DFT results

tetragonal Au$_2$Pd$_9$Mn (P4/mmm, no. 123), substitutional nickel impurity at the gold site (Ni$_{\mathrm{Au}}$), 1 in 8 | MACE-MPA-0 (machine-learned potential) | energy of substitution: 0.50 eV
hexagonal Ru$_6$YAs$_4$ (P-6m2, no. 187), substitutional silicon impurity at the arsenic site (Si$_{\mathrm{As}}$) (9-fold site), 1 in 12 | vdW-DF3-opt1 | energy of substitution: -0.92 eV
trigonal Hf$_2$NaN$_3$ (P-3m1, no. 164), substitutional strontium impurity at the sodium site (Sr$_{\mathrm{Na}}$), 1 in 4 | r²SCAN+SOC | energy of substitution: -0.39 eV
In2GaSe3 (C2/m), Si substituting for In (next to 1 In and 3 Se), 1 in 12 | r²SCAN+D3(BJ) | energy of substitution: 1.93 eV
monoclinic RuNb$_5$ (C2/m, no. 12), substitutional tantalum impurity at the niobium site (Ta$_{\mathrm{Nb}}$) (site 1 of 3), 1 in 20 | DFT-r2SCAN | energy of substitution: -0.10 eV
trigonal Co$_8$WTa$_3$ (P3m1, no. 156), substitutional niobium impurity at the tantalum site (Nb$_{\mathrm{Ta}}$) (next to 12 Co, 1 Ta and 3 W), 1 in 9 | r²SCAN+SOC (remark: doubtful: it includes the strain energy of another functional's geometry) | energy of substitution: 0.22 eV
orthorhombic SnTiBa$_2$O$_6$ (Pmm2, no. 25), substitutional sulfur impurity at the oxygen site (S$_{\mathrm{O}}$) (site 1 of 5), 1 in 24 | MS-PBEl (remark: doubtful: it includes the strain energy of another functional's geometry) | energy of substitution: 3.63 eV
cubic MoHfBa$_2$O$_6$ (Fm-3m, no. 225), substitutional potassium impurity at the barium site (K$_{\mathrm{Ba}}$), 1 in 8 | DFT-r2SCAN (remark: doubtful) | energy of substitution: 2.14 eV
rhombohedral NiCo$_2$FeSe$_6$ (R3, no. 146), substitutional manganese impurity at the cobalt site (Mn$_{\mathrm{Co}}$) (site 2 of 2), 1 in 6 | DFT-r2SCAN | energy of substitution: -1.65 eV
double perovskite lanthanum zinc titanate, substitutional scandium impurity at the lanthanum site (Sc$_{\mathrm{La}}$), 1 in 8 | DFT-PBEsol | energy of substitution: 1.07 eV
hexagonal Pt$_2$Te (P6$_3$/mmc, no. 194), substitutional phosphorus impurity at the tellurium site (P$_{\mathrm{Te}}$), 1 in 8 | DFT-r2SCAN | energy of substitution: -0.15 eV
Y2Ir3PdGa4 (C222), Ru substituting for Ir (4-fold site), 1 in 9 | mBEEF (remark: doubtful: it includes the strain energy of another functional's geometry) | energy of substitution: 0.54 eV
trigonal AuAcAsH (P3m1, no. 156), substitutional lead impurity at the gold site (Pb$_{\mathrm{Au}}$), 1 in 8 | MS0 (remark: doubtful: it includes the strain energy of another functional's geometry) | energy of substitution: 2.71 eV
tetragonal GeSe$_2$ (germanium diselenide) (I-42d, no. 122), substitutional tin impurity at the selenium site (Sn$_{\mathrm{Se}}$), 1 in 32 | SevenNet-l3i5 (machine-learned potential) | energy of substitution: 0.47 eV
cubic Zr$_3$MgN (Pm-3m, no. 221), substitutional arsenic impurity at the nitrogen site (As$_{\mathrm{N}}$), 1 in 8 | PET-OMat-S (machine-learned potential) | energy of substitution: 3.98 eV
Ga8Se3S5 (P1), Cl substituting for Se (site 1 of 3), 1 in 6 | r²SCAN+rVV10 | energy of substitution: 0.72 eV
cubic CuBC$_4$N$_4$ (copper(I) tetracyanoborate) (P-43m, no. 215), substitutional tungsten impurity at the copper site (W$_{\mathrm{Cu}}$), 1 in 4 | DFT-r2SCAN | energy of substitution: 3.44 eV
triclinic Pb$_2$Tl$_2$Se$_3$ (P-1, no. 2), substitutional bismuth impurity at the lead site (Bi$_{\mathrm{Pb}}$), 1 in 8 | DFT (LDA) (remark: doubtful: it includes the strain energy of another functional's geometry) | energy of substitution: 0.71 eV
trigonal Al$_3$P$_2$Sb (P3m1, no. 156), substitutional arsenic impurity at the phosphorus site (As$_{\mathrm{P}}$) (site 1 of 2), 1 in 18 | DFT (LDA) (remark: doubtful: it includes the strain energy of another functional's geometry) | energy of substitution: 0.19 eV
rhombohedral HfBi$_2$CaO$_6$ (R3, no. 146), substitutional germanium impurity at the bismuth site (Ge$_{\mathrm{Bi}}$) (site 2 of 2), 1 in 6 | MACE-MPA-0 (machine-learned potential) | energy of substitution: 0.76 eV
WCr4Ga (F-43m), Cd substituting for Ga, 1 in 4 | MS2 (remark: doubtful: it includes the strain energy of another functional's geometry) | energy of substitution: 1.24 eV
Ca2IrGaO6 (C2/m), Si substituting for Ga, 1 in 4 | PET-OMat-S (machine-learned potential) | energy of substitution: -2.28 eV
NbAs2 (C2/m), V substituting for Nb, 1 in 16 | DFT-r2SCAN | energy of substitution: 0.73 eV
tetragonal Nb$_3$Si$_2$ (P4/mbm, no. 127), substitutional gallium impurity at the niobium site (Ga$_{\mathrm{Nb}}$) (4-fold site), 1 in 18 | rev-vdW-DF2 (remark: doubtful: it includes the strain energy of another functional's geometry) | energy of substitution: 1.06 eV